Calculated properties

Within mBEEF, In$_{\mathrm{i}}^{0}$ in In$_2$Ga$_4$N$_5$As [P3, no. 143] (36-atom cell, from the pure elements) (remark: doubtful: it includes the strain energy of another functional's geometry) is found to have an energy of formation of 7.74 eV. Within PBEsol, v$_{\mathrm{Sn}}^{0}$ (site 3 of 3) in Sr$_2$Ag$_3$AlSn$_4$ [P$\bar{4}$m2, no. 115] (30-atom cell, from the pure elements) is found to have an energy of formation of 1.61 eV. Within PBEsol, Mn$_{\mathrm{Rh}}^{0}$ in HfMnIrRh [F$\bar{4}$3m, no. 216] (32-atom cell, from the pure elements) is found to have an energy of formation of 1.51 eV. Within AM05, O$_{\mathrm{i}}^{0}$ in SrPb$_3$Ti$_4$O$_{12}$ [Amm2, no. 38] (40-atom cell, from the pure elements) (remark: doubtful: it includes the strain energy of another functional's geometry) is found to have an energy of formation of 1.31 eV. Within r2SCAN, a neutral As-on-Sb antisite (site 2 of 2) in Ga7PAs4Sb2 [C2] (28-atom cell, from the pure elements) is found to have an energy of formation of -0.59 eV. O$_{\mathrm{i}}^{0}$ in ordered NbAs$_{0.125}$P$_{0.875}$ [P1, no. 1] (32-atom cell, from the pure elements) was studied in MACE-MPA-0 (machine-learned potential), where its energy of formation equals -0.49 eV. Within PET-OMat-S (machine-learned potential), Hf$_{\mathrm{Rh}}^{0}$ in ScHfIrRh [F$\bar{4}$3m, no. 216] (32-atom cell, from the pure elements) is found to have an energy of formation of 2.74 eV. V$_{\mathrm{O}}^{0}$ (site 1 of 4) in NaAuS$_2$O$_8$ [P2$_1$/c, no. 14] (48-atom cell, from the pure elements) was studied in r²SCAN+rVV10 (remark: doubtful: it includes the strain energy of another functional's geometry), where its energy of formation equals 2.55 eV.